According to transition-state theory on optB88-vdW//r²SCAN+rVV10 (no better than guessing on published processes), the initial uptake of (cyclopentadienyl)tris(dimethylamido)hafnium after the inhibitor butyl(dimethylamino)dimethylsilane (100 Pa; a layer with a one-molecule gap in each cell wherever it stays) on bare Cu(111) versus amorphous SiO2 with 4.1 OH per nm² (precursor at 10 Pa) (remark: r2SCAN+rVV10 missed its lab check on sticking probabilities; first steps on ideal surfaces, not a film's selectivity; one patch of a glass that a learned potential made; the slab has a lower form; this approach missed its lab check on selectivity; uptake on Cu(111) is rough; uptake on SiO2 may be too high) has a log10 of the uptake rate on Cu(111) over that on SiO2 (150 °C) of -0.1, a log10 of the uptake rate on Cu(111) over that on SiO2 (250 °C) of -0.8 and a log10 of the uptake rate on Cu(111) over that on SiO2 (350 °C) of -1.6.